Computed values

Compound	Case	Theory	Remark	Result
amorphous SiO2 slab bearing 4.1 OH per square nanometer of surface	band of the antisymmetric Si-O stretch of O bonded to two Si (one mode per cell) at the reacting site after the step O-SiHCl2* + H2O → O-SiHCl(OH)* + HCl (earlier: SiHCl3 binds at O-H and loses Cl as HCl), supercell cross-section 1.5 nm²	r²SCAN+rVV10	one small patch, and a learned potential made the glass; the product may have lower forms	mean length of the stretching bonds 1.619 Å; Cartesian force constant between the bond's two atoms (along the bond) 26.5 eV/Å²; share of the named motion in the band 76 %
2×1 Si(001) surface (clean except at the reaction site)	band of the symmetric Si-H stretch of SiH2 bonded to two Si (one mode per cell) at the reacting site before the step SiH2* → Si* + H2(g) (bridging the two atoms of one dimer (Si and Si)), supercell cross-section 2.4 nm²	r²SCAN+rVV10	-	mean length of the stretching bonds 1.482 Å; Cartesian force constant between the bond's two atoms (along the bond) 17.0 eV/Å²
hydroxylated α-Al2O3(0001), with 15.3 bridging OH per nm²	band of the Al-O stretch of OH bonded to two Al (3 modes per cell) at the reacting site after the step O-H* + Hf(MeCp)2Me(OMe) → O-Hf(MeCp)2(OMe)* + CH4, 1.4 nm² cell	r²SCAN+rVV10	the product may have lower forms	mean length of the stretching bonds 1.791 Å; Cartesian force constant between the bond's two atoms (along the bond) 12.5 eV/Å²; share of the named motion in the band 33 %
β-Si3N4(0001) with 6.0 NH2 and 6.0 NH per nm²	band of the N-H stretch of hydrogen-bonded NH bonded to two Si (mixed with the N-H stretch of weakly hydrogen-bonded NH bonded to two Si; one mode per cell) at the reacting site after the step Mo(CO)6 → Mo(CO)5* + CO, 1.5 nm² cell	r²SCAN+rVV10	the product may have lower forms	mean length of the stretching bonds 1.014 Å; Cartesian force constant between the bond's two atoms (along the bond) 39.9 eV/Å²; share of the named motion in the band 70 %; hydrogen-bond length from H to N 2.08 Å
H-passivated Ge(100)-2×1 surface made up of H–Ge–Ge–H dimers	band of the Mo-Cl stretch of Cl bonded to Mo (mixed with the skeletal bend at Mo bonded to Cl, Ge and two O; one mode per cell) at the reacting site after the step Ge-H* + MoO2Cl2 → Ge-MoO2Cl* + HCl, supercell cross-section 1.3 nm²	GGA-PBEsol	the product may have lower forms	mean length of the stretching bonds 2.256 Å
(-111) facet of monoclinic HfO2 hydroxylated to 2.3 terminal and 2.3 bridging OH sites per nm²	band of the O-H stretch of weakly hydrogen-bonded OH bonded to Hf (the higher in wavenumber of 2 such; one mode per cell) at the reacting site after the step O-H* + HfI4 → O-HfI3* + HI, supercell cross-section 1.3 nm²	rev-vdW-DF2	the product may have lower forms	mean length of the stretching bonds 0.974 Å